[r2SCAN] amorphous InGaZnO4 (cooled at 3 K/ps), O atom (bonded to 1 In, 2 Ga and 1 Zn; 2.89 Å from the defect) at an O vacancy holding two H (charge 0; as two H on metals; the missing O was bonded to 1 In, 1 Ga and 1 Zn; nearest metals Zn at 2.1 Å, In at 2.1 Å, Zn at 2.7 Å, Ga at 3.0 Å and Ga at 3.1 Å) (remark: such values missed their lab check; a learned potential made the glass; the sign means little, as η is near 1): C_Q(¹⁷O) = -2.90 MHz, EFG asymmetry parameter η = 0.92